Simulation summary

Crystal  Space group  Functional  First-neighbor distance r(Y–N) [Å]  First-neighbor distance r(Y–S) [Å]  First-neighbor distance r(Y–Ga) [Å]
Y₄GaN₂S  No. 187  r2SCAN  2.41  2.80  3.06